{"compound": "gaseous SbClBr2", "system": "name: dibromochloroantimony", "method": "ωB97M-V//ωB97X-D3(BJ)", "change in the cation's energy on relaxing from the neutral's geometry [eV]": -0.23, "change in the anion's energy on relaxing from the neutral's geometry [eV]": -1.55}
{"compound": "gaseous W(CO)(N2)", "system": "name: carbonyl(dinitrogen)tungsten", "method": "ωB97M-V//ωB97X-D3(BJ)", "remark": "a ground state's spin is unsure", "change in the cation's energy on relaxing from the neutral's geometry [eV]": -0.21}
{"compound": "gaseous InMe2(OAc)", "system": "name: (acetato)dimethylindium", "method": "ωB97M-V//ωB97X-D3(BJ)", "change in the cation's energy on relaxing from the neutral's geometry [eV]": -1.02}
{"compound": "gaseous AlMe(iBu)", "system": "name: isobutyl(methyl)aluminium", "method": "ωB97M-V//ωB97X-D3(BJ)", "change in the cation's energy on relaxing from the neutral's geometry [eV]": -1.01, "change in the anion's energy on relaxing from the neutral's geometry [eV]": -0.33}
{"compound": "gaseous SnCl2(NMe2)2", "system": "name: dichlorobis(dimethylamido)tin", "method": "ωB97M-V//ωB97X-D3(BJ)", "change in the cation's energy on relaxing from the neutral's geometry [eV]": -0.73}
{"compound": "gaseous Ni(N2)", "system": "name: (dinitrogen)nickel", "method": "ωB97M-V//ωB97X-D3(BJ)", "change in the cation's energy on relaxing from the neutral's geometry [eV]": -0.27, "change in the anion's energy on relaxing from the neutral's geometry (the anion is in loosely held pieces) [eV]": -0.41}
{"compound": "gaseous Mo(MeCp)(CO)2(NO)", "system": "name: dicarbonyl(methylcyclopentadienyl)(nitrosyl)molybdenum", "method": "ωB97M-V//ωB97X-D3(BJ)", "change in the cation's energy on relaxing from the neutral's geometry [eV]": -0.35, "change in the anion's energy on relaxing from the neutral's geometry [eV]": -0.57}
{"compound": "gaseous BiCl3", "system": "name: bismuth trichloride", "method": "ωB97M-V//ωB97X-D3(BJ)", "change in the cation's energy on relaxing from the neutral's geometry [eV]": -0.39, "change in the anion's energy on relaxing from the neutral's geometry [eV]": -1.59}
{"compound": "gaseous Ge(O)Me2", "system": "name: dimethyloxogermanium", "method": "ωB97M-V//ωB97X-D3(BJ)", "change in the cation's energy on relaxing from the neutral's geometry [eV]": -0.34}
{"compound": "gaseous TiF2(OH)", "system": "name: difluoro(hydroxo)titanium", "method": "ωB97M-V//ωB97X-D3(BJ)", "change in the cation's energy on relaxing from the neutral's geometry [eV]": -0.40, "change in the anion's energy on relaxing from the neutral's geometry [eV]": -0.14}
{"compound": "gaseous AlMe2(acac)", "system": "name: (acetylacetonato)dimethylaluminium", "method": "ωB97M-V//ωB97X-D3(BJ)", "change in the cation's energy on relaxing from the neutral's geometry [eV]": -0.60, "change in the anion's energy on relaxing from the neutral's geometry [eV]": -0.30}
{"compound": "gaseous MoS2", "system": "name: molybdenum disulfide", "method": "ωB97M-V//ωB97X-D3(BJ)", "remark": "spin-contaminated", "change in the cation's energy on relaxing from the neutral's geometry [eV]": -0.14}
{"compound": "gaseous AlBr3(CO)", "system": "name: tribromo(carbonyl)aluminium", "method": "ωB97M-V//ωB97X-D3(BJ)", "change in the cation's energy on relaxing from the neutral's geometry [eV]": -0.58, "change in the anion's energy on relaxing from the neutral's geometry [eV]": -1.15}
{"compound": "gaseous AuI2", "system": "name: gold diiodide", "method": "ωB97M-V//ωB97X-D3(BJ)", "remark": "a ground state's spin is unsure", "change in the cation's energy on relaxing from the neutral's geometry [eV]": -0.04}
{"compound": "gaseous InCl2(OH2)", "system": "name: aquadichloroindium", "method": "ωB97M-V//ωB97X-D3(BJ)", "change in the cation's energy on relaxing from the neutral's geometry [eV]": -1.37, "change in the anion's energy on relaxing from the neutral's geometry [eV]": -0.92}
{"compound": "gaseous NbF4(NHMe)", "system": "name: tetrafluoro(methylamido)niobium", "method": "ωB97M-V//ωB97X-D3(BJ)", "remark": "the ion is at best metastable", "change in the cation's energy on relaxing from the neutral's geometry [eV]": -1.07}
{"compound": "gaseous PEt3", "system": "name: triethylphosphine", "method": "ωB97M-V//ωB97X-D3(BJ)", "change in the cation's energy on relaxing from the neutral's geometry [eV]": -0.74}
{"compound": "gaseous WCp2", "system": "name: bis(cyclopentadienyl)tungsten", "method": "ωB97M-V//ωB97X-D3(BJ)", "change in the cation's energy on relaxing from the neutral's geometry [eV]": -0.17, "change in the anion's energy on relaxing from the neutral's geometry [eV]": 0.00}
{"compound": "gaseous In(PH3)", "system": "name: (phosphine)indium", "method": "ωB97M-V//ωB97X-D3(BJ)", "change in the cation's energy on relaxing from the neutral's geometry [eV]": -0.12, "change in the anion's energy on relaxing from the neutral's geometry [eV]": -0.07}
{"compound": "gaseous GaMe2(OSiH3)", "system": "name: dimethyl(siloxo)gallium", "method": "ωB97M-V//ωB97X-D3(BJ)", "change in the cation's energy on relaxing from the neutral's geometry [eV]": -0.74}
{"compound": "gaseous Ru(CO)4(NMe3)", "system": "name: tetracarbonyl(trimethylamine)ruthenium", "method": "ωB97M-V//ωB97X-D3(BJ)", "change in the cation's energy on relaxing from the neutral's geometry [eV]": -1.05}
{"compound": "gaseous InCl(NEt2)", "system": "name: chloro(diethylamido)indium", "method": "ωB97M-V//ωB97X-D3(BJ)", "remark": "the ion is at best metastable", "change in the cation's energy on relaxing from the neutral's geometry [eV]": -1.49}
{"compound": "gaseous H2NO", "system": "name: aminoxyl radical", "method": "ωB97M-V//ωB97X-D3(BJ)", "change in the cation's energy on relaxing from the neutral's geometry [eV]": -0.50}
{"compound": "gaseous Co(allyl)", "system": "name: (allyl)cobalt", "method": "ωB97M-V//ωB97X-D3(BJ)", "remark": "spin-contaminated", "change in the cation's energy on relaxing from the neutral's geometry [eV]": -0.16}